First-principles data

BaMg2Bi2 [Pnma] | DFT (r2SCAN) | K0: 34 GPa
CaYAlGe2 [Pnma] | DFT-PBEsol | K0: 73 GPa
Nd2InN3 [Pnma] | DFT (r2SCAN) | K0: 139 GPa
LaCu2CmO4 [R-3m] | r²SCAN+U | K0: 111 GPa